Compound, Symmetry, System, Method, Remark, Result
a-Si3N4 with 4.3 NH2/nm² and 4.3 NH/nm², -, "MoO2Cl2 adsorbed on a full inhibitor layer of 1,2,4-triazole (bound by triazole + NH2* → C2H2N3* + NH3; 3.4 per nm²), 1.16 nm² supercell", r2SCAN+rVV10, not checked against measurements; one patch of a glass that a learned potential made; the slab has a lower form, non-dissociative adsorption energy (negative if bound) -1.27 eV
rutile SnO2, P42/mnm, Mn on Sn's site, DD-RSH-CAM, -, "nearest-neighbour Mn–O distance, charge state +2 1.91 Å; displacement of Mn from the lattice site in charge state +2 0.00 Å; nearest-neighbour Mn–O distance, charge state +1 1.84 Å; displacement of Mn from the lattice site in charge state +1 0.16 Å; nearest-neighbour Mn–O distance, charge state 0 1.94 Å; displacement of Mn from the lattice site in charge state 0 0.00 Å"
reaction Ni(iPr-dad)2(g) + 2 SiH3Cl(g) → NiSi(s) + 10/3 CH3CHCH2(g) + SiCl2(g) + 2 CH3CN(g) + 2 HCN(g) + 5 H2(g), -, "iPr-dad: 1,4-diisopropyl-1,4-diazabutadiene", ωB97M(2) with measured sublimation enthalpies and rev-vdW-DF2's formation energy of the solid, the same calculation in ωB97M-V missed its lab check, enthalpy of reaction at 298 K 5.42 eV
gas-phase dissociation BH2(vinyl)⁺ → BH(vinyl)⁺ + H, -, -, ωB97M-V//ωB97X-D3(BJ), not checked against measurements, energy of dissociation at 0 K 1.42 eV
MoF6 adsorbed on Mo/N-terminated β-Mo2N(001), -, -, detailed balance with unit sticking on rev-vdW-DF2, this method missed its lab check on binding energies, log10 of the thermal desorption rate constant k_des in s⁻¹ at 200 °C -23.6; log10 of the thermal desorption rate constant k_des in s⁻¹ at 300 °C -16.6; log10 of the thermal desorption rate constant k_des in s⁻¹ at 400 °C -11.8
alpha-PtI4, -, -, rev-vdW-DF2, -, ω_max (no LO–TO splitting) 177 cm-1; zero-point energy 0.017 eV atom⁻¹; phonon entropy at 298 K per mole of formula units 244.6 J/(mol K)
P6_3mc ZnO with a substitutional Mo_Zn concentration of 8.8×10²⁰ cm⁻³ (2.08% of Zn sites), -, "periodically repeated neutral dopants, lattice constants fixed at the undoped r2SCAN values", DFT-r2SCAN, the same calculation in HSE06 missed its lab check, change in optical m* on switching on spin-orbit coupling for the pristine host in the rigid-band approximation (RBA) at the same n-type carrier density 0.0 %
free pair of neutral bromine and barium atoms, -, "lowest-energy state found, with respect to the isolated atoms", scalar-relativistic Hartree-Fock, not checked against measurements, interaction potential at an internuclear distance of 0.3 Å 11289.1 eV; interaction potential at an internuclear distance of 0.35 Å 7697.5 eV; interaction potential at an internuclear distance of 0.4 Å 5288.7 eV; interaction potential at an internuclear distance of 0.45 Å 3753.2 eV; interaction potential at an internuclear distance of 0.5 Å 2761.5 eV; interaction potential at an internuclear distance of 0.6 Å 1604.9 eV
B in place of one Ti atom 2.2 Å below the TiN(100) surface, -, B relaxes off the site, RPBE on rescaled rev-vdW-DF2 geometries, "the same calculation in rev-vdW-DF2 missed its lab check on pure metals; run without spin, though it may be magnetic", "ΔE_sub (B from BH3(g) − 3/2 H2(g), Ti to Ti(s)) 3.08 eV"
non-crystalline HfO2 with 6.7 surface OH groups per square nanometer, -, "tricarbonyl(trimethylenemethane)ruthenium adsorbed, 1.19 nm² supercell", ωB97M-V//r2SCAN+rVV10, not checked against measurements; one patch of a glass that a learned potential made, non-dissociative adsorption energy (negative if bound) -0.93 eV
the reaction NH3* + Cl* → NH2* + HCl* on Al-terminated Al3Ta(110), -, -, optB88-vdW//rev-vdW-DF2, not checked against measurements, reaction energy at infinite separation of the adsorbed species 0.99 eV
4H-SiC, "P6_3mc, No. 186", "cobalt at the silicon position (CoSi), 4H polytype, charge 0, spin 1/2, on the hexagonal site of Si, about Cs symmetry, nucleus: C with 3 Si at 1.85 Å and 1 Co at 1.96 Å, 1.96 Å from the atom with the most spin", r2SCAN on HSE06 geometries, may be spin-contaminated; in a test radical the isotropic part was over 25% off the all-electron value, ¹³C Fermi contact term a 43.6 MHz; dipolar ¹³C hyperfine coupling constant T (A∥ = a_iso + 2T) 13.3 MHz
intermediate in the aqueous cleavage of the Si-H bond of Si(SiH3)(NH2)(OH)-H (a cluster model of silicon with nitrogen) by water, -, "3 further explicit waters, in pure water, associative path; at this point: adduct", B3LYP-D4/C-PCM, -, r(Si–H_leaving) 1.486 Å
gas-phase reaction LaCl2(OiPr) → LaCl2 + OiPr, -, -, ωB97M(2)//PBE0-D3(BJ), not checked against measurements, bond dissociation enthalpy at 298 K 497.6 kJ mol⁻¹
"IF5 adsorbed on hydroxylated α-Al2O3(0001), with 15.3 bridging OH per nm²", -, "coverage 0.73 per nm², intact", r2SCAN+rVV10, -, distortion energy of the surface on adsorption 0.54 eV; E_def(adsorbate) 0.22 eV; interaction energy of the deformed adsorbate and surface -2.09 eV; nonlocal dispersion contribution to the adsorption energy -0.37 eV; zero-point energy change upon adsorption (ΔZPE) 0.00 eV; highest harmonic wavenumber of the adsorbate 649 cm-1
SiFI3* → SiFI2* + I* on the Si-terminated tetragonal WSi2(112) surface, -, -, harmonic transition-state theory on r2SCAN+rVV10//rev-vdW-DF2, the same calculation in rev-vdW-DF2 missed its lab check on barriers; the saddle is mainly another motion than the bond's breaking, log10 k_f(200 °C) in s⁻¹ 8.6; log10 k_f(300 °C) in s⁻¹ 9.3; log10 k_f(400 °C) in s⁻¹ 9.8; log10 of the reactive sticking probability at 300 °C -1.7
H out-diffusion at the Al/Ir-terminated IrAl(110) surface, -, "2.0 H/nm², most stable site at 2.15–4.3 Å depth → most stable site at depth ≤ 2.15 Å", r2SCAN+rVV10 on rescaled rev-vdW-DF2 geometries, not checked against measurements, ZPE-uncorrected overall barrier 0.28 eV
Si(100)-(2×1)-H with singly H-terminated dimer atoms, -, "reaction Si-H* + Hf(NEtMe)4 → Si-NEtMe* + HfH(NEtMe)3 (ligand's swap with surface hydrogen), 1.18 nm² surface cell", r2SCAN+rVV10, -, "d(Si-N) of the new bond, product 1.73 Å"
pristine ruthenium (0001) substrate, -, "surface Ru atom (bonded to 9 Ru, and to O of the adsorbate; level with the adsorbate-free surface's top heavy atom) beside intact adsorbed BuOH, adsorbate coverage of 0.99 per nm²", PBEsol ΔSCF on r2SCAN+rVV10 geometries, "its lab check passed, but had no case like this", Fermi-referenced Ru 3d5/2 XPS binding energy calibrated to a single measured peak 279.85 eV; Ru 3d5/2 binding energy shift relative to the substrate peak -0.14 eV
bare monoclinic WO3(001), -, "ordered monolayer of the thiol C11H24S (R-SH → RS* + H*, R = undecyl, H* on a surface anion), 3.69 molecules per nm², 2 per cell", r2SCAN+rVV10 on rev-vdW-DF2 geometries, "not checked against measurements; protons moved, so the layer isn't quite the equation's product", "ΔE_rxn per molecule (vs uncoated surface + gas, negative if favourable) -1.84 eV"
bare AlN(10-10), -, "Ti atom (bonded to 4 Cl, and to 2 N of the surface) of intact adsorbed TiCl4, coverage 1.08 per nm²", r2SCAN ΔSCF on r2SCAN+rVV10 geometries, "not checked against measurements; partly dissociated, with a bond stretched by over 18%; less sure for a transition metal in a compound", "Ti 2p3/2 BE shift, initial-state part (reference: Ti bonded to 4 Cl in gas-phase TiCl4) -0.43 eV"
α-quartz SiO2, P3221, "C on Si's site next to P on Si's site, charge 0, spin 1/2, about C1 symmetry, nucleus: Si with 4 O at 1.61 to 1.62 Å, 2.89 Å from the atom with the most spin", DFT-HSE06, this charge is never the stable one, integrated spin magnetization in the atom's Voronoi volume 0.013 electrons; N_s↑ − N_s↓ in the atom's PAW sphere 0.001 electrons; PAW-sphere p spin population of the atom 0.004 electrons; atomic d spin population ρ_d (PAW sphere) 0.005 electrons
"amorphous mixed oxide of indium, gallium and zinc in the atomic proportions 2:2:1", -, "In atom (with a share of the trapped electrons; neighbours O at 2.18, 2.23, 2.27, 2.29 and 2.42 Å; nearest metal Ga at 2.64 Å; 2.75 Å from the defect) at interstitial H (charge -1; as a hydroxyl; nearest metals Zn at 2.3 Å, Ga at 2.4 Å, Ga at 2.4 Å, In at 2.8 Å and In at 2.9 Å)", LAK on r2SCAN geometries, "such values missed their lab check, which had only other elements; a learned potential made the glass; it may ionize in a larger cell; metals trap two of the electrons, and in HSE06 such forms are almost never as stable as charge +1", indium-115 quadrupolar coupling C_Q -294 MHz; electric field gradient asymmetry parameter 0.27
CsCl-type RuSi(110) slab with Ru/Si termination and a CO adsorbate layer, -, surface cell area 0.97 nm², rev-vdW-DF2, -, Φ at 1.0 adsorbates per nm² 5.28 eV; average Bader charge per adsorbate at a coverage of 1.0 nm⁻² -0.20 e; Φ at 4.1 adsorbates per nm² 5.64 eV; average Bader charge per adsorbate at a coverage of 4.1 nm⁻² -0.19 e; Φ at 6.2 adsorbates per nm² 5.67 eV; average Bader charge per adsorbate at a coverage of 6.2 nm⁻² -0.19 e
"gaseous N,N'-diisopropylformamidine (HiPr-fmd)", -, "C atom (bonded to H, N and 2 C; C-N 1.46 Å, C-C 1.52 to 1.53 Å), isolated gas-phase molecule", HSE06 ΔSCF on r2SCAN+rVV10 geometries, -, C 1s core-electron binding energy (CEBE) relative to vacuum after calibration to a single measured line 291.55 eV; ΔE_B(C 1s) relative to C bound to 4 H in CH4(g) 0.71 eV
gas-phase dissociative electron attachment e⁻ + MoO2Cl(OiPr) → MoO2(OiPr)⁻ + Cl, -, -, r2SCAN-D4//ωB97X-D3(BJ), not checked against measurements, thermochemical threshold at 0 K 2.91 eV
"freestanding Hf0.5Zr0.5O2 membrane with (112) faces and 8 cation layers, derived from the tetragonal P42/nmc polymorph", -, "indices in the a, b, c = 3.6, 3.6, 5.2 Å setting, Hf/Zr alternating plane by plane, after adsorption of 4 H2O per side per 37 Å² cell", r2SCAN+rVV10, not checked against measurements; it may have no barrier to the lower form; sensitive to the arrangement of H; only metastable; the k-mesh can miss a band edge, "electron affinity from the bulk CBM, averaged over both surfaces 1.51 eV"
"gallium zinc oxide (amorphous, 1 Ga per 1 Zn)", -, "Zn atom (neighbours O at 1.85 and 2.04 Å; nearest metal Ga at 2.76 Å; 2.39 Å from the defect) with the most spin in its sphere at an O vacancy holding one H (charge 0; as H on metal; the missing O was bonded to 2 Ga and 1 Zn; nearest metals Ga at 1.8 Å, Ga at 2.0 Å, Zn at 2.4 Å, Ga at 3.6 Å and Ga at 3.7 Å)", LAK on r2SCAN geometries, not checked against measurements; a learned potential made the glass; the isotropic part lacks core polarization; this form is never the stable one in HSE06, isotropic ⁶⁷Zn hyperfine coupling constant 688 MHz; principal ⁶⁷Zn HFCC (smallest in magnitude) 676 MHz; intermediate-magnitude ⁶⁷Zn A-tensor principal component 677 MHz; principal value of A(⁶⁷Zn) with the largest magnitude 710 MHz
Gd-substituted polar orthorhombic HfO2 with Gd on 6.25% of cation sites and 1.56% of the O sites vacant to compensate it, -, "biaxially strained (+3%) (001) film, one Hf30Gd2O63 special quasi-random supercell, monodomain state, direction 1 the long axis and direction 3 the polar axis, with P measured from fluorite", DFT-PBEsol, not checked against measurements, C11 97 GPa; C22 313 GPa; C33 306 GPa; C23 85 GPa; C13 22 GPa; C12 7 GPa
β-ZrF4(100) surface, -, "ligand transfer F* + HCl → Cl* + HF, which hands Cl to a top Zr atom (originally bonded to 6 F), 1.54 nm² surface cell", rev-vdW-DF2//r2SCAN+rVV10, not checked against measurements, "initial-state adsorption energy E_ads (negative values indicate binding) -0.48 eV; E_rxn, isolated reactants to isolated products 0.27 eV; ΔE from separated reactants to adsorbed products, prior to desorption -0.09 eV; energy change on desorption of the gaseous product 0.36 eV"
porous carbon-doped oxide (SiCOH) with a methyl-to-silicon ratio of 2:3 (Si27C18O45H54 supercell), -, "reaction Si-O + HF → Si-F + H-O of one molecule with one Si-O bond, one representative site, d(Si–O) = 1.63 Å, ∠Si–O–Si = 133°, attacked Si bound to 3 O + 1 C, leaving O to 2 Si", r2SCAN+rVV10, the glass is a bond-switching model, "calculated E_g (Γ point, unreacted cell without the molecule) 6.33 eV; calculated Γ-point band gap of the supercell in the pre-reaction complex 6.35 eV; calculated Γ-point band gap of the cell at the transition state 6.27 eV; calculated cell bandgap at the Γ point after the reaction 6.31 eV"
the gas-phase reaction TaCl4(OiPr) → TaCl4(OH) + propene, -, -, PBE0-D3(BJ), not checked against measurements, "ΔrH(298 K) 99.3 kJ mol⁻¹; ΔS(298 K, 1 bar) for the reaction 177 J/(mol K)"